Computed values

At the r2SCAN level, Pt<sub>5</sub>InSi in P4/mmm, tetragonal shows a shear modulus of 75 GPa and a Young's modulus of 202 GPa.
According to r2SCAN, SrY<sub>2</sub>Se<sub>4</sub> in Pnma, orthorhombic has a volume of 27.9 Å³/atom.
At the r2SCAN level, the (1 5 1) facet of ScZn<sub>2</sub>Ge<sub>2</sub> in Cmcm, orthorhombic shows an adsorption energy of H by r2SCAN of -0.108 eV, an adsorption energy of CO by r2SCAN of -0.93 eV and an adsorption energy of H less that of CO by r2SCAN of 0.83 eV.
At the r2SCAN level, the (1 1 -1) facet of Ca<sub>2</sub>Pd<sub>2</sub>Ga in C2/c, monoclinic (remark: on (11−1), S next to Ca, H to Ca and Pd) shows an energy of H2S's fragments side by side in r2SCAN of -2.38 eV.
At the r2SCAN level, La<sub>5</sub>Si<sub>3</sub> in I4/mcm, tetragonal shows a density of 5.71 g/cm³, an energy above competing phases of -10 meV/atom, a cohesive energy of 4.88 eV/atom and a states at Fermi level of 0.66 per eV per atom. Experimentally, it has a density of 5.828 g/cm³ (X-ray).
At the r2SCAN+U level, Ca<sub>8</sub>CrMo<sub>15</sub>O<sub>32</sub> in C2/m, monoclinic shows a shear modulus of 26 GPa and a Young's modulus of 75 GPa.
At the r2SCAN level, V<sub>6</sub>Ga<sub>2</sub>C<sub>4</sub>S in P3m1, trigonal (no spin) shows a density of 6.05 g/cm³, a cohesive energy of 5.75 eV/atom and a states at Fermi level of 0.50 per eV per atom.
At the r2SCAN level, Co<sub>i</sub> in ScZr<sub>3</sub>N<sub>4</sub> in Pm-3m, cubic shows a binding energy of one added Co atom of -5.69 eV, a volume that one added Co atom takes up of 14.8 Å³ and a change of the cell's net moment with one Co atom added of 0.00 μB.